transition-state theory on optB88-vdW//r²SCAN+rVV10 predicts that tricarbonyl(cycloheptatriene)molybdenum adsorbed on bare Ru(0001) (1.01 nm² cell, gas at 10 Pa) (remark: not checked against measurements; the adsorbed molecule has a nearly broken bond) has a common logarithm of the fraction of sites occupied by the intact molecule at equilibrium at 250 °C, disregarding reactions of 0.0.
transition-state theory on rev-vdW-DF2//r²SCAN+rVV10 gives Mo(CO)6 adsorbed on a full inhibitor layer of 3-hexyne (bound by hexyne → C6H9* + ½ H2; 3.4 per nm²) on clean (110) surface of tungsten (1.48 nm² cell, gas at 10 Pa) (remark: not checked against measurements; with estimated vibrations) a common logarithm of the fraction of sites occupied by the intact molecule at equilibrium at 250 °C, disregarding reactions of -9.9.
transition-state theory on r²SCAN+rVV10 gives (tert-butyl)(dimethylamino)dimethylsilane adsorbed on amorphous Al2O3 with 7.2 OH per nm² (1.11 nm² cell, gas at 10 Pa) (remark: not checked against measurements; one patch of a glass that a learned potential made; the slab has a lower form) a common logarithm of the fraction of sites occupied by the intact molecule at equilibrium at 250 °C, disregarding reactions of -5.3.
transition-state theory on optB88-vdW//r²SCAN+rVV10 predicts that MoOF4 adsorbed on amorphous HfO$_2$ film surface with an areal OH density of 6.7/nm² (1.19 nm² cell, gas at 10 Pa) (remark: not checked against measurements; includes a rearrangement of the surface; one patch of a glass that a learned potential made; the adsorbed molecule has a nearly broken bond) has a common logarithm of the fraction of sites occupied by the intact molecule at equilibrium at 250 °C, disregarding reactions of 0.0.